DFT (r2SCAN) run on ordered Ga0.5Al0.5P in P-4m2 finished: calculated density = 3.22 g/cc, decomposition energy (negative if stable) = 4 meV/atom, cohesive energy Ec = 3.93 eV atom⁻¹
DFT-PBE run on Mg2Ni2H in P4/mmm finished: calculated density = 4.65 g/cc, decomposition energy (negative if stable) = 39 meV/atom, cohesive energy Ec = 3.13 eV atom⁻¹, density of states at the Fermi energy = 0.43 per eV per atom
DFT (r2SCAN) run on MgSO3·5H2O in P1 finished: heat of formation = -1.29 eV atom⁻¹
DFT (r2SCAN) run on Li7Rh in P63/mmc finished: net magnetization = 0.00 μ_B/atom